Calculated properties

[r2SCAN] Y-doped wurtzite GaN with Y on 8.33% of cation sites, (0001)-oriented film at 0% biaxial strain, single Ga44Y4N48 special quasirandom structure (remark: not checked against measurements): electromechanical coupling coefficient k_t² = 3.2 %
[r2SCAN+rVV10] CF3I/hydroxylated α-Al2O3(0001), bridging OH density 15.3 nm⁻², molecularly adsorbed at 0.73 per nm²: slab deformation energy = 0.04 eV, adsorbate contribution to the deformation energy = 0.01 eV, E_int between the deformed adsorbate and surface = -0.61 eV, non-local van der Waals contribution to the adsorption energy = -0.21 eV, ΔZPVE upon adsorption = 0.01 eV, highest harmonic vibrational frequency of the adsorbate = 1135 cm^-1
[r2SCAN] antipolar o-Hf0.5Zr0.5O2 (Pbca) with 9.38% Ca cation substitution compensated by 4.69% vacancies on the O sublattice, fully relaxed, single Zr15Hf14Ca3O61 SQS (remark: not checked against measurements; a more distorted form of the stress-free polar phase is lower): total energy difference with respect to the polar Pca2_1 polymorph = -36.1 meV per formula unit
[HSE06] 2H-molybdenum(IV) telluride, ruthenium-on-molybdenum substitution (Ru_{Mo}) (remark: less sure for a partly filled d or f shell): (+/0) level relative to the valence band maximum = 0.41 eV, (+/0) level's depth below the conduction band minimum = 0.80 eV
[PBE0-D3(BJ)//ωB97X-D3(BJ)] gas-phase dissociative electron attachment e⁻ + GaMe(NHMe) → GaMe + NHMe⁻ (remark: not checked against measurements): thermochemical threshold at 0 K = 1.53 eV
[transition-state theory on optB88-vdW//r2SCAN+rVV10] amorphous HfO2 with 6.7 OH per nm², HfCl4 adsorbed on a full inhibitor layer of methanesulfonic acid (bound by MeSO3H + OH* → CH3SO3* + H2O; 4.2 per nm²), less one molecule per cell,, 1.19 nm² cell, gas at 10 Pa (remark: not checked against measurements; one patch of a glass that a learned potential made; the reference layer relaxed to a lower form; with estimated vibrations): log10(θ) at adsorption-desorption equilibrium for the intact molecule, 250 °C, reactions ignored = -2.1
[HSE06 ΔSCF] amorphous Al2O3 on amorphous InGaZn4O7, Zn atom (bonded to 3 O at 1.84 to 1.95 Å; 1.8 Å from the defect's centre; 1.6 Å into the amorphous InGaZn4O7 from the interface) at an O vacancy with added 2 H (charge +4; 0.1 Å into the amorphous InGaZn4O7 from the interface) in a stack (remark: atoms' shifts narrowly missed their lab check; one small model of the interface; includes a wider rearrangement of the stack; the passivant doesn't stay bonded at the defect): Zn 2p BE shift (reference: mean peak position inside the amorphous InGaZn4O7, defect absent) = 2.24 eV
[ωB97M-V//r2SCAN+rVV10] NH2/NH-terminated amorphous Si3N4 (4.3 NH2/nm², 4.3 NH/nm²), reaction N-H* + Hf(NMe2)4 → N-Hf(NMe2)3* + HNMe2 (Hf(NMe2)4 = tetrakis(dimethylamido)hafnium) at a full inhibitor layer of 1,2,4-triazole (bound by triazole + NH2* → C2H2N3* + NH3; 3.4 per nm²), slab cell with a surface area of 1.16 nm² (remark: not checked against measurements; its edge-sharing tetrahedra may be unusually reactive; one patch of a glass that a learned potential made; the slab has a lower form): reaction energy before product desorption, relative to the separated reactants = -0.35 eV, reaction energy to the fully separated products, referenced to the separated reactants = -0.59 eV